First-principles data

| formula | space group | system | functional | remark | binding energy of interstitial phosphorus to the vacancy excluding ZPE (positive for attraction) [eV] | Eb(P–vacancy) for interstitial P (positive = bound, incl. r²SCAN ZPE) [eV] |
|---|---|---|---|---|---|---|
| AlIr | Pm-3m | P trapped at a vacancy of Ir, P next to 8 Al and 6 Ir | PBEsol on rescaled r2SCAN geometries | not checked against measurements; the real crystal is probably full of vacancies, unlike this ideal one; the small cell strains the interstitial, raising its energy | 4.03 | 4.08 |
| AlTi | P4/mmm | P trapped at a vacancy of Ti, P next to 7 Ti and 5 Al, one Al atom moved from its own site to a site of Ti | r2SCAN+rVV10 on rescaled r2SCAN geometries | not checked against measurements; run without spin, though r2SCAN would give the crystal moments | 3.49 | 3.54 |